Ge<sub>2</sub>Si<sub>3</sub>Sn<sub>5</sub> in R3m, no. 160 was studied in MN15-L, where its DOS within ~0.2 eV of E<sub>F</sub> equals 0.141 states/eV per atom.

AgHgMg<sub>2</sub>Zn<sub>2</sub> in C2/m, no. 12 (+2.25% biaxial strain in the (001) plane, other dimensions held) was studied in WC, where its DOS within ~0.2 eV of E<sub>F</sub> equals 0.282 states/eV per atom.

Mg<sub>5</sub>PdSn in P4/mmm, no. 123 was studied in DFT (r2SCAN), where its DOS within ~0.2 eV of E<sub>F</sub> equals 0.259 states/eV per atom.

Within DFT-LDA, MoNbPd in P4/nmm, no. 129 (+2% biaxial strain in the (001) plane, other dimensions held) is found to have a DOS within ~0.2 eV of E<sub>F</sub> of 0.727 states/eV per atom.